the Σ3 (111) symmetric tilt grain boundary about the [1-10] axis in CsCl-type RuAl, with Ni substituting for Al (solute concentration per unit boundary area: 6.49 nm⁻²) was studied in DFT-r2SCAN, where its smallest distance between an nickel atom and any ruthenium atom equals 2.50 Å, its smallest distance between an nickel atom and any aluminum atom equals 2.98 Å, its q_Bader(Ni solute) equals 0.06 e and its solute-induced expansion normal to the boundary (relative to the clean boundary) equals -0.13 Å.